Simulation summary

silicon (Si), Mn-B pair (Mn_i–B_Si), charge +1, spin 5/2, about C3v symmetry, nucleus: Si with 4 Si at 2.35 to 2.36 Å, 4.84 Å from the atom with the most spin, mean of 3 alike; PBEsol on HSE06 geometries; net spin on the atom (in its Voronoi cell) 0.033 electrons
m-hafnia, interstitial Fe atom, charge +2, spin 2, about Ci symmetry, nucleus: O with 4 Hf at 2.17 to 2.28 Å, 2.57 Å from the atom with the most spin, mean of 2 alike; r²SCAN on HSE06 geometries; net spin on the atom (in its Voronoi cell) 0.028 electrons
4H-silicon carbide, vacancy-P pair (v_Si–P_Si), 4H polytype, charge 0, spin 3/2, on the hexagonal site of Si and the quasi-cubic site of Si, about Cs symmetry, nucleus: C with 3 Si at 1.83 to 1.84 Å, with the most spin; r²SCAN on HSE06 geometries; net spin on the atom (in its Voronoi cell) 0.688 electrons
beta-silicon nitride, vacancy-C pair (v_N–C_Si), charge 0, spin 1/2, on the N site with 3 Si at a mean 1.73 Å, about Cs symmetry, nucleus: Si with 3 N at 1.75 to 1.77 Å, 3.28 Å from the atom with the most spin; DD-PBE0 on HSE06 geometries; net spin on the atom (in its Voronoi cell) 0.011 electrons